DFT results

| Compound | System | Theory | Remark | std. dev. of the +3/+2 charge transition level (above VBM, over sites) [eV] | std. dev. of the +3/+1 charge transition level (above VBM, over sites) [eV] |
|---|---|---|---|---|---|
| melt-quenched amorphous LaAlO3 | Cu_i | HSE | this method failed its lab check; a learned potential made the glass | 0.37 | 0.14 |